Simulation summary

BaSrHf2O6 (Cmmm, no. 65), -1.5% strain applied along the [100] axis
functional: PBEsol
total energy per atom referenced to zero strain: 2.969 meV/atom
σ (uniaxial, tension positive): -4.341 GPa

monoclinic sodium carbonate, (010) biaxial strain, ε = +3%
functional: PET-OMAD-S+D3(BJ) (machine-learned potential)
total energy per atom referenced to zero strain: 5.560 meV/atom
half-trace of the in-plane stress tensor (compression negative): 2.468 GPa

Li2TiWO6 (R3), +1.2% uniaxial strain along [0001]
functional: PBE
total energy per atom referenced to zero strain: 0.858 meV/atom
σ (uniaxial, tension positive): 2.290 GPa

CoRuNi2Ge4 (Pm), -1.2% uniaxial strain along [010]
functional: SevenNet-0 (machine-learned potential)
remark: doubtful: it relaxed to a cell whose proportions differ from the given one's by over 8%
total energy per atom referenced to zero strain: 0.087 meV/atom
σ (uniaxial, tension positive): -0.165 GPa

TaNbO$_5$ (Pm), (001) biaxial strain, ε = +1%
functional: PET-MAD-S 1.6 (machine-learned potential)
total energy per atom referenced to zero strain: 3.555 meV/atom
half-trace of the in-plane stress tensor (compression negative): 4.136 GPa

MgCdSe2 (R3m), +0.5% biaxial strain in the (10-10) plane
functional: r2SCAN
total energy per atom referenced to zero strain: 0.312 meV/atom
half-trace of the in-plane stress tensor (compression negative): 0.359 GPa

ordered AlSb$_{0.25}$P$_{0.75}$ (P$\bar{4}$3m), +2% uniaxial deformation along [001], cell otherwise fixed
functional: GFN1-xTB (tight binding)
total energy per atom referenced to zero strain: 2.746 meV/atom
σ (uniaxial, tension positive): 1.967 GPa

hexagonal InGaO$_3$, +3% uniaxial strain parallel to [0001]
functional: MACE-MPA-0+D3(BJ) (machine-learned potential)
total energy per atom referenced to zero strain: 6.149 meV/atom
σ (uniaxial, tension positive): 5.603 GPa

SnGeSi (Imm2), (100) biaxial strain, ε = -1.6%
functional: CHGNet 0.3.0 (machine-learned potential)
remark: doubtful: it relaxed to a cell whose proportions differ from the given one's by over 8%
total energy per atom referenced to zero strain: 1.899 meV/atom
half-trace of the in-plane stress tensor (compression negative): -0.689 GPa

B2 LuAu, (001) biaxial strain, ε = +1%
functional: WC
remark: doubtful
total energy per atom referenced to zero strain: -1.066 meV/atom

HfOsSi (P$\bar{6}$2m), +2.4% uniaxial deformation along [11$\bar{2}$0], cell otherwise fixed
functional: PBEsol
total energy per atom referenced to zero strain: 10.97 meV/atom
σ (uniaxial, tension positive): 9.236 GPa

Mg$_2$GeO$_4$ (magnesium orthogermanate) (P$\bar{3}$m1), -0.8% uniaxial strain parallel to [11$\bar{2}$0]
functional: r2SCAN
total energy per atom referenced to zero strain: 0.378 meV/atom
σ (uniaxial, tension positive): -1.183 GPa

GaAl$_2$P$_3$ (C222), (010) biaxial strain, ε = -2%
functional: PET-MAD-S 1.6+D3(BJ) (machine-learned potential)
total energy per atom referenced to zero strain: 6.663 meV/atom
half-trace of the in-plane stress tensor (compression negative): -2.734 GPa

MnCoSn$_4$ (I422), (110) biaxial strain, ε = +1.5%
functional: MACE-MPA-0 (machine-learned potential)
total energy per atom referenced to zero strain: 4.109 meV/atom
half-trace of the in-plane stress tensor (compression negative): 2.176 GPa

MnFeB$_2$ (P2$_1$/m), (001) biaxial strain, ε = +0.5%
functional: MACE-MPA-0 (machine-learned potential)
total energy per atom referenced to zero strain: 0.591 meV/atom
half-trace of the in-plane stress tensor (compression negative): 2.424 GPa

ordered Si$_{1.5}$Ge$_{1.5}$N$_4$ (Pm), (001) biaxial strain, ε = -1.5%
functional: PBEsol+D3(BJ)
remark: doubtful: it includes the strain energy of another functional's geometry
total energy per atom referenced to zero strain: 7.108 meV/atom